Simulation summary

At the r²SCAN+U level, FeBi2Ba3O9 (space group #164) shows an ω_p of 1.90 eV, a r.m.s. Fermi speed of 5.18 ×10⁵ m/s, a ρ_0λ product of 75.4 ×10⁻¹⁶ Ω m², a lowest Drude plasma frequency of 1.16 eV, a largest principal plasma frequency of 2.18 eV and a ρλ product along the best axis of 59.3 ×10⁻¹⁶ Ω m².
According to r²SCAN+rVV10, ZnGdKS3 (space group #63) has an avg. spin mag. moment per Gd (own + induced) of 7 μB.
According to r²SCAN, WPaRb2O6 (space group #225) has a number of electrons in occupied 4p states per Rb atom of 5.9, a Rb 4p-band center vs. E_F (occupied states) of -11.53 eV, a number of electrons in occupied 6d states per Pa atom of 1.7, a Pa 6d-band center vs. E_F (occupied states) of -5.79 eV, a number of electrons in occupied 5f states per Pa atom of 1.5 and a Pa 5f-band center vs. E_F (occupied states) of -4.37 eV.
At the r²SCAN+rVV10 level, AgIn3Bi (space group P21/m) shows an absorptive part of the interband relative permittivity at 0.5 eV of 157, an absorptive part of the interband relative permittivity at 0.75 eV of 99, an absorptive part of the interband relative permittivity at 1 eV of 72, an absorptive part of the interband relative permittivity at 1.25 eV of 51, an absorptive part of the interband relative permittivity at 1.5 eV of 39 and an absorptive part of the interband relative permittivity at 2 eV of 27.
According to r²SCAN, NpPu2N3 (space group Immm) has a ρλ figure of merit along the worst transport axis of 215 ×10⁻¹⁶ Ω m².
At the r²SCAN+rVV10 level, CuHg2GaSe4 (space group I-42m) shows a modulus of rigidity of 18.7 GPa, a Young modulus of 50.9 GPa, a ν of 0.36, a theoretical density of 7.05 g/cm³, an incompressibility K of 60.5 GPa and a universal anisotropy index A^U of 0.83.
At the r²SCAN+rVV10 level, C2H16B9N (space group #4) shows an electron effective mass m* of 2.20 mₑ.
According to r²SCAN+rVV10, Na3LaPu2Te6 (space group C2/m) has a theoretical minimum direct band gap of 0.39 eV and a theoretical E_g^SOC of 0.36 eV.
According to r²SCAN+U, KMn4(PO4)3 (space group Pnma) has a magnetic moment of 0.00 Bohr magnetons per atom.
At the r²SCAN level, Rh2Ca (space group #194) shows a volume of 17.6 A^3/atom.
At the r²SCAN level, AuCuBa2 (space group #26) shows an ω_p of 2.40 eV, a r.m.s. Fermi speed of 3.39 ×10⁵ m/s, a ρ_0λ product of 31.4 ×10⁻¹⁶ Ω m², a lowest Drude plasma frequency of 2.21 eV, a largest principal plasma frequency of 2.60 eV and a ρλ product along the best axis of 28.0 ×10⁻¹⁶ Ω m².
According to r²SCAN, In2AuY (space group #139) has a number of electrons in occupied 4d states per Y atom of 2.3, an Y 4d-band center vs. E_F (occupied states) of -2.54 eV, a number of electrons in occupied 5d states per Au atom of 9.6, an Au 5d-band center vs. E_F (occupied states) of -4.96 eV, a number of electrons in occupied 5s states per In atom of 1.2 and an In 5s-band center vs. E_F (occupied states) of -5.55 eV.